At the PBEsol ΔSCF on r2SCAN+rVV10 geometries level, a surface Mo atom (bonded to O and 10 Mo, and to Cl of the adsorbate; 1.1 Å below the adsorbate-free surface's top heavy atom; one of 4 alike) beside reacted MoOCl4 (split into Cl3MoO (on Mo and O) and Cl (on Mo)) on 0.5 ML O(3-fold hollow)/Mo(110)-(2×1) (surface coverage 0.89 nm⁻²) (remark: its lab check passed, but had no case like this; other products may be lower) shows a BE(Mo 3d5/2) relative to the Fermi edge with single-line experimental calibration of 228.01 eV and a Mo 3d5/2 CLS relative to the substrate component of 0.12 eV.